Relaxed structures from a DFT study of O on C's site at the Si core of the Frank partial of vacancy type in SiC (P63mc)

They can include metastable forms and reference structures, such as a clean host or a free molecule. Learned potentials proposed many of the starting structures, and made any amorphous part.

The defect in the dipole's cell (C359OSi360, charge -2), relaxed in r2SCAN:
720
Lattice="15.9459 -19.0004 0.0069 16.0182 19.0004 0.1043 0 0 12.3107" pbc="T T T"
Si 21.267 -10.881 0.046
C 15.938 -9.075 0.033
Si 14.18 -8.367 0.027
Si 19.477 -8.43 0.047
C 14.198 -6.488 0.047
C 21.255 -8.994 0.053
Si 24.8 -8.031 0.071
C 19.486 -6.543 0.063
C 24.802 -6.162 0.072
Si 15.985 -5.928 0.06
Si 21.243 -5.853 0.067
C 16.033 -4.059 0.086
C 21.262 -3.991 0.079
C 10.71 -3.709 0.062
Si 17.8 -3.433 0.085
Si 12.551 -3.336 0.091
Si 23.003 -3.288 0.076
C 17.872 -1.564 0.105
C 23.175 -1.394 0.076
Si 16.135 -0.933 0.124
Si 21.354 -0.893 0.088
C 16.11 0.931 0.14
C 21.233 0.921 0.119
Si 19.526 1.543 0.126
C 8.986 2.864 0.116
C 14.289 3.411 0.141
C 19.488 3.419 0.113
Si 10.732 3.747 0.144
Si 21.26 3.958 0.104
Si 16.032 4.055 0.123
C 10.688 5.606 0.11
Si 7.118 5.748 0.067
C 21.279 5.835 0.098
C 16.009 5.93 0.105
Si 12.459 6.377 0.109
Si 17.774 6.566 0.097
C 7.129 7.655 0.066
C 12.468 8.255 0.093
C 17.769 8.461 0.085
Si 10.661 8.687 0.087
Si 15.994 9.076 0.087
C 10.664 10.567 0.072
C 12.69 -1.51 0.164
Si 10.981 -0.87 0.22
Si 14.383 1.55 0.174
C 11.039 0.919 0.277
Si 9.22 1.022 0.389
Si 6.354 0.229 1.227
C 7.999 -3.32 1.41
Si 4.458 -2.308 1.43
C 4.494 -0.359 1.359
C 16.785 -16.755 1.493
C 18.619 -14.201 1.529
C 13.227 -14.054 1.524
Si 15.025 -13.498 1.529
C 9.733 -11.108 1.532
Si 13.284 -10.829 1.546
C 7.947 -8.392 1.511
Si 11.515 -8.151 1.545
C 6.167 -5.678 1.484
Si 7.972 -5.228 1.468
C 2.631 -2.904 1.463
Si 0.79 0.321 1.456
C 6.349 2.285 1.483
Si 2.663 2.876 1.483
Si 20.407 -13.518 1.552
C 15.041 -11.576 1.55
C 20.403 -11.588 1.576
Si 18.609 -10.995 1.565
C 18.601 -9.095 1.58
C 13.268 -8.933 1.559
C 23.927 -8.744 1.606
Si 16.832 -8.456 1.576
Si 22.122 -8.296 1.596
C 16.848 -6.567 1.596
C 22.124 -6.429 1.605
C 11.521 -6.266 1.558
Si 18.615 -5.931 1.603
Si 13.342 -5.832 1.587
Si 23.872 -5.687 1.608
C 18.651 -4.062 1.621
C 13.399 -3.983 1.625
C 23.854 -3.867 1.612
Si 15.186 -3.416 1.63
Si 20.405 -3.393 1.619
Si 9.819 -3.013 1.604
Si 25.485 -2.916 1.611
C 29.115 -2.935 1.605
C 20.494 -1.541 1.632
Si 24.254 -0.975 1.612
Si 18.735 -0.931 1.644
C 30.902 -0.309 1.589
O 25.543 0.211 1.616
Si 27.228 0.49 1.609
Si 22.273 1.423 1.646
C 27.338 2.471 1.616
Si 29.17 3.004 1.613
Si 8.037 3.308 1.63
C 22.118 3.31 1.637
Si 23.89 3.761 1.626
Si 18.643 4.049 1.648
C 8.029 5.218 1.617
C 23.937 5.627 1.625
C 18.64 5.93 1.637
Si 25.754 5.983 1.628
Si 9.778 6.1 1.642
Si 15.127 6.536 1.643
Si 20.421 6.495 1.63
C 9.798 7.983 1.627
Si 7.984 8.379 1.607
C 15.123 8.423 1.629
C 20.419 8.385 1.621
Si 23.995 8.712 1.623
Si 13.33 8.944 1.629
Si 18.659 9.07 1.622
C 13.319 10.844 1.615
C 18.644 10.973 1.61
Si 11.511 11.308 1.61
Si 22.205 11.408 1.608
Si 16.861 11.631 1.611
C 11.497 13.221 1.605
C 16.844 13.553 1.599
Si 13.218 14.092 1.603
Si 18.64 14.17 1.589
Si 14.974 16.753 1.588
C 15.276 -1.553 1.665
Si 13.551 -0.914 1.699
C 13.56 0.927 1.727
C 18.661 0.927 1.655
Si 16.944 1.561 1.674
C 11.676 3.322 1.693
C 16.888 3.44 1.662
Si 13.409 3.99 1.678
C 13.37 5.842 1.651
C 9.949 -1.18 1.79
Si 11.825 1.507 1.789
C 8.762 -0.071 2.039
C 7.282 -0.563 2.61
Si 7.181 -2.514 2.904
Si 3.565 0.304 2.933
C 14.041 -16.698 3.043
Si 15.87 -16.102 3.038
Si 8.849 -7.855 3.049
C 8.834 -5.952 3.025
Si 5.314 -4.952 3.016
C 5.347 -3.005 2.978
C 1.723 -0.327 2.981
C 3.588 2.236 3.012
Si 5.403 2.907 3.032
C 15.915 -14.175 3.063
Si 17.712 -13.557 3.071
Si 12.375 -13.31 3.067
C 17.719 -11.637 3.097
C 12.385 -11.39 3.082
Si 15.942 -10.972 3.092
Si 21.267 -10.881 3.123
Si 10.637 -10.577 3.072
C 15.938 -9.075 3.109
C 21.255 -8.994 3.129
C 10.602 -8.68 3.078
Si 14.18 -8.367 3.103
Si 19.477 -8.429 3.124
Si 24.8 -8.031 3.146
C 14.198 -6.488 3.124
C 19.486 -6.543 3.14
C 24.802 -6.162 3.146
Si 15.985 -5.928 3.137
Si 21.243 -5.852 3.145
Si 10.663 -5.574 3.096
Si 26.52 -5.247 3.148
C 10.71 -3.709 3.139
Si 23.004 -3.285 3.149
C 26.491 -3.322 3.147
Si 28.161 -2.332 3.147
C 28.075 -0.278 3.146
Si 29.965 0.349 3.136
C 5.384 4.871 3.083
Si 7.118 5.748 3.144
C 7.129 7.655 3.143
C 10.664 10.567 3.15
C 21.306 10.842 3.149
Si 19.541 11.581 3.147
C 14.15 13.494 3.143
C 19.531 13.504 3.131
Si 15.93 14.186 3.137
C 15.908 16.114 3.125
Si 17.729 16.748 3.106
C 16.033 -4.059 3.164
C 21.263 -3.99 3.155
Si 17.8 -3.433 3.163
Si 12.551 -3.336 3.168
C 17.872 -1.564 3.183
C 12.69 -1.51 3.242
C 23.177 -1.389 3.155
Si 16.135 -0.933 3.203
Si 21.353 -0.892 3.175
C 16.11 0.931 3.22
C 21.23 0.921 3.172
Si 19.524 1.543 3.181
C 8.986 2.864 3.194
C 24.696 3.092 3.189
Si 26.524 3.29 3.173
C 14.288 3.411 3.219
C 19.488 3.419 3.183
Si 10.732 3.747 3.222
Si 21.26 3.958 3.171
Si 16.032 4.055 3.201
C 26.602 5.23 3.164
C 10.688 5.606 3.187
C 21.279 5.835 3.163
C 16.009 5.93 3.183
Si 23.079 6.312 3.163
Si 12.459 6.377 3.187
Si 17.774 6.566 3.175
C 23.078 8.196 3.161
C 12.468 8.255 3.171
C 17.769 8.461 3.163
Si 10.661 8.687 3.164
Si 21.324 8.946 3.158
Si 15.994 9.076 3.165
C 15.976 10.98 3.152
Si 14.176 11.554 3.152
Si 10.981 -0.87 3.298
Si 14.383 1.55 3.254
C 11.039 0.919 3.354
Si 9.22 1.022 3.467
Si 24.17 1.337 3.468
Si 6.353 0.229 4.305
C 4.493 -0.359 4.436
Si 7.972 -5.228 4.546
C 7.999 -3.32 4.487
C 2.63 -2.904 4.54
Si 4.457 -2.308 4.508
Si 0.79 0.321 4.534
C 16.785 -16.755 4.569
C 18.62 -14.201 4.606
C 13.238 -14.039 4.602
Si 15.031 -13.491 4.606
Si 20.407 -13.517 4.629
C 15.045 -11.57 4.628
C 9.735 -11.101 4.609
Si 18.609 -10.995 4.642
Si 13.287 -10.825 4.623
C 13.268 -8.93 4.635
C 7.947 -8.39 4.588
Si 11.515 -8.15 4.622
C 11.521 -6.266 4.635
C 6.167 -5.677 4.562
C 6.348 2.285 4.561
Si 2.663 2.877 4.56
C 20.404 -11.588 4.653
C 18.601 -9.096 4.657
C 23.927 -8.745 4.683
Si 16.832 -8.456 4.653
Si 22.121 -8.3 4.673
C 16.847 -6.567 4.673
C 22.12 -6.435 4.682
Si 18.615 -5.932 4.681
Si 13.342 -5.832 4.664
Si 23.867 -5.699 4.685
C 18.65 -4.063 4.698
C 13.399 -3.983 4.703
C 23.845 -3.885 4.689
Si 15.186 -3.416 4.707
Si 20.404 -3.397 4.698
Si 9.819 -3.013 4.682
Si 25.493 -2.958 4.692
C 29.115 -2.935 4.683
C 15.276 -1.553 4.743
C 20.493 -1.545 4.711
Si 24.227 -1.081 4.715
Si 18.737 -0.929 4.721
C 30.904 -0.309 4.666
C 25.28 0.46 4.728
Si 27.171 0.534 4.694
C 18.677 0.931 4.732
Si 22.146 1.508 4.724
C 27.375 2.517 4.699
Si 29.185 3.021 4.694
Si 8.037 3.308 4.708
C 16.891 3.439 4.739
C 22.081 3.375 4.724
Si 23.875 3.799 4.729
Si 18.647 4.047 4.725
C 8.029 5.218 4.695
C 23.932 5.654 4.71
C 13.37 5.842 4.728
C 18.641 5.928 4.714
Si 25.755 5.992 4.707
Si 9.778 6.1 4.719
Si 15.127 6.536 4.721
Si 20.423 6.492 4.706
C 9.799 7.983 4.705
Si 7.984 8.379 4.684
C 15.123 8.423 4.706
C 20.42 8.383 4.698
Si 23.995 8.713 4.7
Si 13.33 8.944 4.707
Si 18.659 9.07 4.699
C 13.319 10.844 4.693
C 18.644 10.973 4.688
Si 11.51 11.308 4.687
Si 22.204 11.409 4.686
Si 16.86 11.631 4.689
C 11.496 13.221 4.681
C 16.844 13.553 4.677
Si 13.218 14.092 4.681
Si 18.64 14.171 4.667
Si 14.973 16.754 4.666
Si 13.551 -0.915 4.777
C 13.56 0.927 4.805
Si 16.953 1.561 4.752
C 11.675 3.322 4.771
Si 13.409 3.99 4.755
C 9.949 -1.18 4.868
Si 11.825 1.507 4.867
C 8.762 -0.071 5.117
C 7.282 -0.563 5.687
Si 7.181 -2.513 5.982
Si 3.564 0.304 6.011
C 14.049 -16.693 6.121
Si 15.873 -16.1 6.116
C 15.918 -14.173 6.141
Si 17.714 -13.556 6.149
Si 12.385 -13.297 6.145
Si 8.849 -7.854 6.126
C 8.834 -5.951 6.102
Si 5.314 -4.951 6.094
C 5.347 -3.005 6.056
C 1.722 -0.326 6.059
C 3.587 2.236 6.09
Si 5.403 2.908 6.11
C 17.721 -11.636 6.175
C 12.391 -11.38 6.16
Si 15.944 -10.969 6.171
Si 21.266 -10.882 6.201
Si 10.639 -10.573 6.15
C 15.938 -9.073 6.187
C 21.254 -8.996 6.207
C 10.603 -8.677 6.155
Si 14.18 -8.366 6.181
Si 19.476 -8.432 6.202
Si 24.8 -8.034 6.224
C 14.198 -6.488 6.201
C 19.483 -6.547 6.218
C 24.802 -6.166 6.224
Si 15.985 -5.928 6.215
Si 21.239 -5.859 6.223
Si 10.663 -5.574 6.174
Si 26.521 -5.252 6.228
C 16.033 -4.059 6.241
C 21.255 -4.001 6.234
C 10.71 -3.708 6.217
Si 17.8 -3.433 6.241
Si 12.551 -3.336 6.246
Si 22.994 -3.306 6.232
C 26.495 -3.329 6.229
Si 28.161 -2.322 6.223
C 23.153 -1.424 6.239
Si 21.356 -0.895 6.249
C 28.084 -0.271 6.217
Si 29.961 0.351 6.21
C 24.72 3.111 6.247
Si 26.543 3.323 6.24
C 5.384 4.871 6.161
C 26.613 5.256 6.244
Si 7.118 5.748 6.221
Si 23.076 6.326 6.246
C 7.129 7.655 6.221
C 23.077 8.206 6.241
C 12.469 8.255 6.249
C 17.769 8.462 6.24
Si 10.661 8.686 6.242
Si 21.323 8.949 6.236
Si 15.994 9.077 6.242
C 10.665 10.566 6.227
C 21.305 10.844 6.226
C 15.975 10.981 6.23
Si 14.176 11.555 6.23
Si 19.54 11.582 6.224
C 14.149 13.494 6.221
C 19.53 13.505 6.208
Si 15.93 14.187 6.215
C 15.907 16.115 6.203
Si 17.728 16.749 6.184
C 17.872 -1.564 6.26
C 12.69 -1.511 6.32
Si 16.136 -0.933 6.28
C 16.114 0.931 6.297
C 21.25 0.921 6.27
Si 24.448 1.263 6.296
Si 19.535 1.544 6.272
Si 14.385 1.55 6.331
C 8.986 2.864 6.272
C 14.289 3.411 6.296
C 19.485 3.421 6.267
Si 10.732 3.747 6.3
Si 21.252 3.976 6.265
Si 16.032 4.055 6.278
C 10.688 5.605 6.265
C 21.275 5.849 6.252
C 16.009 5.93 6.26
Si 12.459 6.376 6.264
Si 17.775 6.566 6.252
Si 10.981 -0.87 6.376
C 11.039 0.919 6.432
Si 9.22 1.022 6.545
Si 6.353 0.229 7.383
C 4.493 -0.358 7.514
C 16.787 -16.754 7.648
C 6.166 -5.677 7.64
Si 7.972 -5.228 7.624
C 8 -3.32 7.565
C 2.63 -2.904 7.618
Si 4.457 -2.308 7.586
Si 0.787 0.322 7.612
C 6.348 2.285 7.639
Si 2.663 2.877 7.639
C 18.62 -14.2 7.684
C 13.242 -14.033 7.679
Si 15.034 -13.488 7.684
Si 20.407 -13.518 7.707
C 15.048 -11.568 7.706
C 20.404 -11.588 7.732
C 9.735 -11.095 7.687
Si 18.61 -10.995 7.72
Si 13.29 -10.821 7.701
C 18.6 -9.096 7.736
C 13.269 -8.928 7.714
Si 16.832 -8.455 7.732
C 7.947 -8.387 7.666
Si 11.515 -8.149 7.7
C 11.521 -6.265 7.714
Si 13.342 -5.832 7.743
C 30.901 -0.307 7.744
Si 18.64 14.171 7.745
Si 14.973 16.756 7.743
C 23.927 -8.746 7.761
Si 22.121 -8.302 7.751
C 16.846 -6.567 7.751
C 22.12 -6.438 7.76
Si 18.613 -5.933 7.758
Si 23.868 -5.703 7.764
C 18.648 -4.063 7.776
C 13.4 -3.983 7.781
C 23.847 -3.891 7.768
Si 15.186 -3.416 7.785
Si 20.402 -3.397 7.775
Si 9.819 -3.013 7.76
Si 25.488 -2.951 7.767
C 29.115 -2.933 7.76
C 15.276 -1.553 7.82
C 20.488 -1.544 7.787
Si 24.228 -1.057 7.771
Si 18.736 -0.931 7.799
C 25.339 0.456 7.771
Si 27.201 0.531 7.765
C 18.676 0.928 7.811
Si 22.266 1.472 7.797
Si 16.953 1.561 7.829
C 27.384 2.529 7.772
Si 29.19 3.027 7.769
Si 8.036 3.308 7.785
C 11.676 3.322 7.849
C 16.888 3.439 7.817
C 22.105 3.35 7.792
Si 23.888 3.794 7.781
Si 13.41 3.99 7.833
Si 18.641 4.049 7.803
C 8.029 5.218 7.772
C 23.937 5.653 7.781
C 13.371 5.842 7.806
C 18.639 5.931 7.792
Si 25.758 6 7.784
Si 9.778 6.099 7.797
Si 15.128 6.535 7.798
Si 20.418 6.503 7.785
C 9.799 7.983 7.783
Si 7.984 8.378 7.762
C 15.124 8.423 7.784
C 20.417 8.391 7.777
Si 23.996 8.719 7.779
Si 13.331 8.944 7.784
Si 18.658 9.073 7.777
C 13.32 10.843 7.77
C 18.643 10.974 7.766
Si 11.511 11.306 7.766
Si 22.204 11.41 7.764
Si 16.86 11.632 7.766
C 11.497 13.218 7.76
C 16.843 13.554 7.754
Si 13.217 14.094 7.759
C 9.949 -1.18 7.945
Si 13.552 -0.915 7.855
C 13.561 0.927 7.882
Si 11.825 1.507 7.944
C 8.762 -0.071 8.194
C 7.282 -0.563 8.765
C 5.347 -3.005 9.134
Si 7.181 -2.513 9.06
C 1.722 -0.326 9.137
Si 3.564 0.304 9.089
C 14.049 -16.693 9.199
Si 15.873 -16.1 9.194
C 15.918 -14.173 9.219
Si 17.714 -13.556 9.228
Si 12.385 -13.297 9.221
C 12.391 -11.38 9.237
Si 15.944 -10.969 9.249
Si 10.639 -10.574 9.229
C 10.603 -8.678 9.235
Si 8.849 -7.854 9.205
C 8.834 -5.951 9.181
Si 5.314 -4.951 9.172
Si 24.452 1.262 9.247
C 3.587 2.236 9.168
Si 5.403 2.908 9.188
C 5.384 4.871 9.239
C 17.721 -11.636 9.254
Si 21.266 -10.883 9.279
C 15.938 -9.073 9.266
C 21.254 -8.996 9.285
Si 14.18 -8.366 9.26
Si 19.476 -8.432 9.28
Si 24.8 -8.034 9.303
C 14.198 -6.488 9.28
C 19.483 -6.547 9.296
C 24.803 -6.167 9.304
Si 15.985 -5.928 9.293
Si 21.239 -5.86 9.3
Si 10.663 -5.574 9.252
Si 26.522 -5.252 9.304
C 16.033 -4.059 9.32
C 21.255 -4.001 9.311
C 10.71 -3.708 9.295
Si 17.8 -3.433 9.319
Si 12.551 -3.336 9.324
Si 22.994 -3.306 9.305
C 26.496 -3.329 9.303
Si 28.161 -2.322 9.3
C 17.872 -1.564 9.339
C 23.153 -1.425 9.306
Si 21.356 -0.896 9.324
C 28.085 -0.272 9.304
Si 29.961 0.351 9.292
C 21.251 0.921 9.328
Si 19.535 1.544 9.344
C 8.986 2.864 9.349
C 24.72 3.109 9.311
Si 26.542 3.322 9.31
C 19.485 3.421 9.339
Si 21.252 3.975 9.32
C 26.613 5.255 9.321
C 10.688 5.605 9.343
Si 7.118 5.748 9.299
C 21.276 5.849 9.32
C 16.009 5.93 9.339
Si 23.076 6.325 9.316
Si 12.459 6.376 9.342
Si 17.775 6.566 9.331
C 7.129 7.655 9.299
C 23.077 8.205 9.316
C 12.469 8.255 9.326
C 17.769 8.462 9.319
Si 10.662 8.686 9.32
Si 21.323 8.949 9.315
Si 15.994 9.077 9.32
C 10.665 10.566 9.305
C 21.305 10.844 9.305
C 15.975 10.981 9.308
Si 14.176 11.555 9.307
Si 19.54 11.582 9.302
C 14.149 13.494 9.298
C 19.53 13.505 9.286
Si 15.93 14.187 9.292
C 15.907 16.115 9.281
Si 17.728 16.749 9.262
C 12.69 -1.511 9.397
Si 16.136 -0.933 9.358
C 16.114 0.931 9.374
Si 14.385 1.55 9.408
C 14.289 3.411 9.375
Si 10.732 3.746 9.377
Si 16.033 4.055 9.357
Si 10.981 -0.87 9.453
C 11.039 0.919 9.509
Si 9.22 1.022 9.622
Si 6.353 0.229 10.46
C 8 -3.32 10.643
C 4.493 -0.359 10.592
C 16.785 -16.755 10.727
C 7.947 -8.39 10.744
C 6.167 -5.677 10.718
Si 7.972 -5.228 10.702
C 2.63 -2.904 10.696
Si 4.457 -2.308 10.663
Si 0.789 0.321 10.69
C 6.348 2.285 10.716
Si 2.663 2.877 10.717
C 18.62 -14.201 10.763
C 13.237 -14.039 10.757
Si 15.031 -13.491 10.762
Si 20.407 -13.517 10.786
C 15.045 -11.571 10.783
C 20.404 -11.588 10.81
C 9.734 -11.102 10.765
Si 18.609 -10.995 10.799
Si 13.287 -10.825 10.78
C 18.601 -9.096 10.814
C 13.268 -8.931 10.793
C 23.927 -8.745 10.84
Si 16.832 -8.456 10.81
Si 22.121 -8.3 10.829
Si 11.515 -8.15 10.779
C 16.847 -6.567 10.83
C 22.12 -6.435 10.838
C 11.521 -6.266 10.792
Si 18.614 -5.932 10.836
Si 13.342 -5.832 10.821
Si 23.868 -5.701 10.842
C 23.845 -3.887 10.846
Si 9.819 -3.013 10.837
Si 25.493 -2.959 10.841
C 29.115 -2.935 10.838
Si 24.227 -1.083 10.827
C 30.904 -0.309 10.823
C 25.279 0.458 10.812
Si 27.171 0.533 10.835
C 27.374 2.517 10.844
Si 29.184 3.021 10.844
Si 23.874 3.795 10.835
Si 7.984 8.379 10.841
C 13.319 10.843 10.848
C 18.644 10.973 10.844
Si 11.51 11.307 10.844
Si 22.204 11.409 10.842
Si 16.86 11.631 10.844
C 11.496 13.221 10.839
C 16.844 13.553 10.832
Si 13.218 14.092 10.836
Si 18.64 14.171 10.822
Si 14.973 16.754 10.821
C 18.65 -4.063 10.854
C 13.399 -3.983 10.859
Si 15.186 -3.416 10.863
Si 20.404 -3.397 10.852
C 15.276 -1.553 10.898
C 20.493 -1.545 10.863
Si 13.551 -0.915 10.932
Si 18.737 -0.929 10.877
C 18.679 0.931 10.89
Si 22.141 1.509 10.873
Si 16.953 1.561 10.907
Si 8.037 3.308 10.863
C 11.675 3.322 10.926
C 16.891 3.439 10.896
C 22.08 3.375 10.86
Si 13.409 3.99 10.911
Si 18.647 4.047 10.882
C 8.029 5.218 10.85
C 23.932 5.651 10.852
C 13.37 5.842 10.884
C 18.641 5.928 10.87
Si 25.754 5.991 10.86
Si 9.778 6.1 10.875
Si 15.127 6.536 10.876
Si 20.423 6.492 10.865
C 9.799 7.983 10.86
C 15.123 8.423 10.862
C 20.42 8.383 10.856
Si 23.995 8.713 10.857
Si 13.33 8.944 10.862
Si 18.659 9.07 10.855
C 9.949 -1.18 11.023
C 13.56 0.927 10.959
Si 11.825 1.507 11.022
C 8.762 -0.071 11.272
C 7.282 -0.563 11.843
Si 7.181 -2.514 12.137
Si 24.178 1.325 12.092
Si 5.314 -4.952 12.25
C 5.347 -3.005 12.211
C 1.723 -0.327 12.214
Si 3.565 0.304 12.167
C 3.588 2.236 12.245
C 14.041 -16.698 12.276
Si 15.87 -16.102 12.272
C 15.915 -14.175 12.297
Si 17.712 -13.557 12.306
Si 12.375 -13.311 12.298
C 17.719 -11.637 12.331
C 12.385 -11.39 12.314
Si 15.942 -10.972 12.327
Si 10.637 -10.578 12.307
C 10.602 -8.681 12.312
Si 8.849 -7.855 12.283
C 8.834 -5.952 12.259
Si 10.663 -5.574 12.33
Si 5.403 2.907 12.265
C 5.384 4.871 12.317
Si 17.729 16.749 12.339
Si 26.52 -5.248 12.385
C 26.491 -3.323 12.385
Si 28.161 -2.332 12.376
C 28.074 -0.278 12.376
Si 29.965 0.35 12.365
C 24.695 3.086 12.372
Si 26.523 3.289 12.378
C 26.602 5.229 12.401
Si 23.079 6.311 12.398
C 23.078 8.196 12.396
Si 21.324 8.945 12.392
C 21.306 10.842 12.382
C 15.976 10.98 12.385
Si 14.176 11.554 12.385
Si 19.541 11.581 12.38
C 14.15 13.494 12.376
C 19.531 13.504 12.364
Si 15.93 14.186 12.37
C 15.908 16.115 12.358
